Calculated properties

DFT (LDA) predicts that C2GaInSc4Y2 (I4/mmm) has a calculated electronic band gap of 0.00 eV.
MGGAC predicts that Cd2H2O3 (P-3m1) has a calculated electronic band gap of 1.50 eV.
DFT (PBEsol) predicts that a film, in (100) orientation, of As2O8SiSr (around 12 Å in thickness, indices relative to the ordered structure's axes) has a calculated electronic band gap of 0.00 eV.
HSEsol gives a (100) film of Cu8Al (about 8 Å thick ({110} on the underlying cubic axes), with Ni for the outermost Cu) a calculated electronic band gap of 0.00 eV.
DFT (r2SCAN) predicts that the (010) surface plane of MoTi (Pmmn) (11.0 Å thin film) has a calculated electronic band gap of 0.00 eV.
hybrid DFT (HSE06) gives the (010) surface of Zr2CoGa (P21/m) (11.3 Å film) a calculated electronic band gap of 0.00 eV.
hybrid DFT (HSE06) predicts that the (100) surface of Ti3Al (I4/mmm) (5.9 Å film) has a calculated electronic band gap of 0.00 eV. When bulk Ti3Al (P63/mmc) is measured, the band gap is 0 eV (metallic, no gap).
hybrid DFT (HSE06) predicts that the (100) surface of beta-RbCrCl3 (C2/m) (12.0 Å film) (remark: not the ground state) has a calculated electronic band gap of 3.07 eV.
PBEsol+DMFT gives the (11-20) surface of Mn6CN2 (P-31m) (9.4 Å film) a calculated electronic band gap of 0.00 eV.
hybrid DFT (HSE06) predicts that the (110) surface of MgLa2Zn (Fm-3m) (10.7 Å film) has a calculated electronic band gap of 0.00 eV.
PBEsol+DMFT predicts that AuCoIn6NiPd (Pm) has a calculated electronic band gap of 0.00 eV.
hybrid DFT (HSE06) predicts that the (110) surface plane of AuBiCa2 (Fm-3m) (7.9 Å thin film) has a calculated electronic band gap of 0.00 eV.